Calculated properties

## Sc12Hf11WN24 (P-6m2), (10-10) surface
the study of adsorption in HSE06+D4 (starting from r²SCAN's structures) results
remark: on one of two sides that nearly tie
HSE06-D4 E_ad of H: -1.17 eV

## InZrF7 (P21/c), (1 1 -1) surface
r2SCAN meta-GGA results
remark: perhaps lowered by a distortion
specific surface energy: 0.62 J m-2

## HfPd2Au (I4/mmm)
r2SCAN meta-GGA results
ΔE_f: -0.76 eV atom⁻¹

## beta-gallium monosulfide (P63/mmc)
optB86b-vdW results
calculated smallest direct gap: 1.58 eV
observed: smallest direct gap = 3.05 eV (hexagonal)

## LuCoAl (Pnma)
GGA-PBEsol results
ρ: 8.73 g/cm³
energy relative to the most stable decomposition products: 37 meV/atom
density of states at the Fermi level: 0.63 per eV per atom

## Rb4Y2CdHfO8 (Cmce)
r²SCAN+rVV10 results
shear elastic modulus: 50 GPa
modulus of elasticity: 127 GPa

## NaMgZnBeScSe5 (Pm)
HSE06 hybrid DFT results
calculated smallest direct gap: 2.31 eV

## Y4GaTe3 (P63/mmc)
r2SCAN meta-GGA results
magnetic moment per atom: 0.00 μB/atom

## NaCr4Tc(CO)20(C2HNF2)3(CN)F2 (P1)
r²SCAN+rVV10 results
ΔE_f: -0.75 eV atom⁻¹

## Li2CaTiO4 (Pmn21)
r2SCAN meta-GGA results
energy of the self-trapped electron level below the conduction band edge: 2.52 eV
electron self-trapping energy: 1.20 eV
energy level below the CBM of an electron self-trapped on Ti: 2.52 eV

## LiSr2SbTe (P63/mmc)
r²SCAN+rVV10 results
shear elastic modulus: 27 GPa
modulus of elasticity: 65 GPa

## Mo2N3 (P-3m1)
r²SCAN+rVV10 results
magnetic moment per atom: 0.00 μB/atom

## LiBaB3O6 (C2221)
HSE06 hybrid DFT results
calculated band-gap energy: 5.77 eV

## α-trimagnesium diantimonide, (01-11) surface
r²SCAN+rVV10 results
specific surface energy: 0.52 J m-2

## LaVO4 (P21/c), interstitial H
the study of a defect (r²SCAN, against HSE06's band edges) results
defect formation energy at mid-gap under the most favorable growth conditions: 0.23 eV

## KLiBa2Th4CO3F12 (Cmmm)
r²SCAN+rVV10 results
ΔE_f: -3.87 eV atom⁻¹

## Mn3V2O8 (P4332), ion: Cu, by: interstitial, directions: 1
HSE06 (on a learned potential's structures, which DFT didn't relax again where its forces were small, with any size correction from that potential's own relaxations, and in HSE06's lattice) results
HSE06 migration barrier of interstitial Cu along the lowest-energy path: 1.55 eV

## KTiO(OH)3 (R-3), (10-11) surface
r2SCAN meta-GGA results
VBM depth below vacuum: 5.93 eV

## Nd3InSe6 (P21212)
r2SCAN meta-GGA results
ΔE_f: -1.84 eV atom⁻¹

## Pa3Si (Pm-3m)
r2SCAN meta-GGA results
weighted surface energy of the Wulff shape: 1.54 J m-2
Wulff shape flatness: 1
particle elongation (Gibbs–Wulff construction): 1
equilibrium crystal shape (ECS) sphericity Ψ: 0.93
E_f of a 5 nm nanoparticle: -0.044 eV atom⁻¹

## Lu3HfCo7Ga (R3m)
r2SCAN meta-GGA results
ΔE_f: -0.27 eV atom⁻¹

## RaPbO3 (Pm-3m)
r²SCAN+rVV10 results
magnetic moment per atom: 0.00 μB/atom

## Li2TiCl6 (R-3)
G0W0 from r²SCAN results
quasi-particle gap from single-shot GW: 4.42 eV

## Ca3Al4O9 (Cmm2)
r2SCAN meta-GGA results
conduction-band effective mass: 0.45 m0

## K2LiGdH6 (Fm-3m), (1 1 1) surface
r²SCAN+rVV10 results
specific surface energy: 0.22 J m-2

## CaBiN (Pbcm)
r²SCAN+rVV10 results
ΔE_f: -0.70 eV atom⁻¹

## Sr2Sc5In3O2 (I4/mmm), (0 0 1) surface
r2SCAN meta-GGA results
specific surface energy: 0.38 J m-2

## ThTeS (P-62m)
r2SCAN meta-GGA results
shear elastic modulus: 39 GPa
modulus of elasticity: 102 GPa

## dysprosium orthogallate (Fddd)
r²SCAN, with faces that a learned potential relaxed and DFT didn't results
5 nm particle formation energy from slabs optimized with a machine learning potential rather than DFT: -2.874 eV atom⁻¹

## TlAgCdTe2 (Pnma)
r²SCAN+rVV10 results
K_0: 35 GPa

## TaNb5C6 (C2/m)
r2SCAN meta-GGA results
ΔE_f: -0.65 eV atom⁻¹

## Zn3OH2(OH)2 (Imm2), neutral zinc vacancy, Zn-rich
r2SCAN meta-GGA results
formation energy: 0.04 eV